{"formula": "hydroxylated monoclinic HfO2(-111), with 2.3 terminal OH and 2.3 bridging OH per nm²", "case": "surface Hf atom (bonded to 6 O, and to 2 O of the adsorbate; 1.6 Å below the adsorbate-free surface's top heavy atom) beside the adsorbed product of the step O-Hf(NEtMe)3* + O3 → O-Hf(NEtMe)2(NMeCHMe-OOOH)* (earlier: Hf(NEtMe)4 binds at O-H and loses NEtMe as HNEtMe), coverage 0.76 per nm²", "xc": "HSE06 ΔSCF on r2SCAN+rVV10 geometries", "remark": "its lab check passed, but had no case like this; its calibration, in a metal, may not carry over; the product may have lower forms; less sure for a transition metal in a compound", "core-level Hf 4f7/2 binding energy (from the vacuum level of the adsorbate-free surface, calibrated to one measured line) [eV]": 21.64}
{"formula": "clean (110) surface of molybdenum", "case": "Hf atom (in Cl3Hf; bonded to 3 Cl, and to 4 Mo of the surface) of the adsorbed product of the step HfCl4 → HfCl3* + Cl*, adsorbate coverage of 0.89 per nm²", "xc": "RPBE ΔSCF on r2SCAN+rVV10 geometries", "remark": "its lab check passed, but had no case like this; its calibration, in a metal, may not carry over; the product may have lower forms; less sure for a transition metal in a compound", "core-level Hf 4f7/2 binding energy (from the Fermi level, calibrated to one measured line) [eV]": 15.37}